Calculated properties

Formula, Symmetry, System, Method, Theoretical Eg [eV]
tetragonal MnFeAl2Sn2, "P-4m2, tetragonal", -3.6% biaxial strain parallel to (001), PW91, 0.00
Mn2SSe, P-6m2, +1% uniaxial strain along [1-100], GGA-PBEsol, 0.00